formula  symmetry  case  functional  remark  result
TaPd2  Immm  Mg substituting for Pd, 1 in 18  r²SCAN  -  near-Fermi-level density of states (DOS, window half-width ≈ 0.4 eV) 0.545 states/eV per atom
Si7C3Ge4  P1, no. 1  Ga(Si) (site 6 of 7), substituted fraction x = 1/14  DFT-LDA  -  near-Fermi-level density of states (DOS, window half-width ≈ 0.4 eV) 0.091 states/eV per atom
W3Ta2C5  P-6m2, no. 187  neutral W(Ta), simulation box of 40 atoms  r²SCAN  -  near-Fermi-level density of states (DOS, window half-width ≈ 0.4 eV) 0.384 states/eV per atom
A15 AlV3  -  Nb(Al), doped with 25% niobium  WC  -  near-Fermi-level density of states (DOS, window half-width ≈ 0.4 eV) 1.304 states/eV per atom
In2Mg3Ca2  P-1, no. 2  -  HSE  -  near-Fermi-level density of states (DOS, window half-width ≈ 0.4 eV) 0.453 states/eV per atom
CeTeF  P4/nmm, no. 129  -  MS-B86bl  -  near-Fermi-level density of states (DOS, window half-width ≈ 0.4 eV) 1.075 states/eV per atom; DOS spin polarization near E_F 99.25 %; maximum site-projected spin moment 0.950 Bohr magnetons
γ′-AlCu3  -  Na(Al), doped with 12.5% sodium  SCAN+rVV10  -  near-Fermi-level density of states (DOS, window half-width ≈ 0.4 eV) 0.291 states/eV per atom
ZnLi2Si  P-3m1, no. 164  Al(Zn), substituted fraction x = 1/18  GGA-PBEsol  -  near-Fermi-level density of states (DOS, window half-width ≈ 0.4 eV) 0.086 states/eV per atom
La6Al2O  Fm-3m  neutral La vacancy, 36-atom cell  HSE  -  near-Fermi-level density of states (DOS, window half-width ≈ 0.4 eV) 0.736 states/eV per atom
Lu5Ge3O  P63/mcm  neutral Ge vacancy, 36-atom cell  GGA-PBEsol  -  near-Fermi-level density of states (DOS, window half-width ≈ 0.4 eV) 0.452 states/eV per atom
ScNi6P4  P-6m2  neutral Sc-on-Ni antisite (4-fold site), 33-atom cell  HSE  -  near-Fermi-level density of states (DOS, window half-width ≈ 0.4 eV) 0.292 states/eV per atom
SnZrS4  Cm, no. 8  -  DFT-LDA  -  near-Fermi-level density of states (DOS, window half-width ≈ 0.4 eV) 0.200 states/eV per atom
Co3ZrSc2  P-3m1, no. 164  neutral Co(Zr), simulation box of 36 atoms  r2SCAN+rVV10  -  near-Fermi-level density of states (DOS, window half-width ≈ 0.4 eV) 0.415 states/eV per atom; DOS spin polarization near E_F 29.71 %; M_tot per cell 12.75 Bohr magnetons; maximum site-projected spin moment 2.206 Bohr magnetons
Ru2Ge3  I4/mmm, no. 139  -  SCAN  doubtful: the run may have ended in a false, metastable or unconverged electronic or spin state  near-Fermi-level density of states (DOS, window half-width ≈ 0.4 eV) 0.792 states/eV per atom; maximum site-projected spin moment 0.001 Bohr magnetons
MoZr3C2N2  P1, no. 1  neutral V(N) (next to 2 Mo and 4 Zr), simulation box of 32 atoms  GGA-PBEsol  -  near-Fermi-level density of states (DOS, window half-width ≈ 0.4 eV) 0.356 states/eV per atom
Ga4InCuO8  F-43m, no. 216  neutral V(Ga), simulation box of 28 atoms  GGA-PBEsol  -  near-Fermi-level density of states (DOS, window half-width ≈ 0.4 eV) 0.298 states/eV per atom; DOS spin polarization near E_F -60.04 %; M_tot per cell 3 Bohr magnetons; maximum site-projected spin moment 0.689 Bohr magnetons
Zn2AgY5  Fmmm, no. 69  Cd(Zn), substituted fraction x = 1/8  HISS  -  near-Fermi-level density of states (DOS, window half-width ≈ 0.4 eV) 0.788 states/eV per atom
Zn6Ag5Au  C2/m, no. 12  -  r²SCAN  -  near-Fermi-level density of states (DOS, window half-width ≈ 0.4 eV) 0.231 states/eV per atom
PdYAs2  C2/m, no. 12  neutral H(i), simulation box of 32 atoms  HSE  doubtful: the cells may differ in a second way, such as a distortion that only some of them made, so their differences needn't come from the stated change  near-Fermi-level density of states (DOS, window half-width ≈ 0.4 eV) 0.418 states/eV per atom
Ru2BaGe2  Fddd, no. 70  -  vdW-DF3-opt2  -  near-Fermi-level density of states (DOS, window half-width ≈ 0.4 eV) 0.355 states/eV per atom
TiHf5N6  P2/m, no. 10  neutral V(Hf) (site 2 of 3), simulation box of 24 atoms  rev-vdW-DF2  -  near-Fermi-level density of states (DOS, window half-width ≈ 0.4 eV) 0.294 states/eV per atom
ScPd6PbGe  P-6  -  GGA-PBEsol  -  near-Fermi-level density of states (DOS, window half-width ≈ 0.4 eV) 0.344 states/eV per atom; VRH shear modulus G 39.86 GPa; aggregate Young's modulus Y (VRH) 109.6 GPa; largest normal-mode wavenumber at the simulation cell's Brillouin-zone center 251.8 cm⁻¹; mixing energy relative to ScPd6Ge2 and ScPd6Pb2 in the P-62m structure 13.79 meV atom⁻¹; Poisson's ratio ν_H in the Hill approximation 0.374
AuPd2Se3  P-3m1, no. 164  -  GGA-PBEsol  -  near-Fermi-level density of states (DOS, window half-width ≈ 0.4 eV) 0.368 states/eV per atom
Ga2CuLaMg  I-4m2, no. 119  Au(Mg), substituted fraction x = 1/5  HSE  -  near-Fermi-level density of states (DOS, window half-width ≈ 0.4 eV) 0.381 states/eV per atom
Zn2CoSc3  P4/mmm, no. 123  neutral V(Sc) (next to 4 Co, 6 Sc and 4 Zn), simulation box of 24 atoms  HSE  -  near-Fermi-level density of states (DOS, window half-width ≈ 0.4 eV) 0.499 states/eV per atom; DOS spin polarization near E_F 12.31 %; maximum site-projected spin moment 1.614 Bohr magnetons
Cu4Ti3Si4  Immm, no. 71  -  r²SCAN  -  near-Fermi-level density of states (DOS, window half-width ≈ 0.4 eV) 0.541 states/eV per atom
ZrRuPdGa  I-4m2  -  HSE12  -  near-Fermi-level density of states (DOS, window half-width ≈ 0.4 eV) 0.219 states/eV per atom
Ta2Hf2C3N  Pmmm, no. 47  neutral N(C) (next to 2 Hf and 4 Ta), simulation box of 32 atoms  r²SCAN  -  near-Fermi-level density of states (DOS, window half-width ≈ 0.4 eV) 0.241 states/eV per atom
Au2RhNb2  Immm, no. 71  neutral Nb(Au), simulation box of 35 atoms  HSE  -  near-Fermi-level density of states (DOS, window half-width ≈ 0.4 eV) 0.545 states/eV per atom
ZnCu3Au4  C2/m, no. 12  Ni(Cu) (next to 8 Au and 4 Zn), substituted fraction x = 1/12  r²SCAN  -  near-Fermi-level density of states (DOS, window half-width ≈ 0.4 eV) 0.331 states/eV per atom
Al2FeVMn2Ti2  P-4m2, no. 115  -  MS2  -  near-Fermi-level density of states (DOS, window half-width ≈ 0.4 eV) 0.900 states/eV per atom; DOS spin polarization near E_F -37.99 %; maximum site-projected spin moment 2.897 Bohr magnetons
Mo3B2  P4/mbm, no. 127  Nb(Mo) (12-fold site), substituted fraction x = 1/18  r2SCAN+rVV10  -  near-Fermi-level density of states (DOS, window half-width ≈ 0.4 eV) 0.484 states/eV per atom